Simulation summary

Q: What does PET-OMat-S (machine-learned potential) give for ZnZr$_2$ in I4/mmm?
A: The V/N is 20.5 Å³/atom.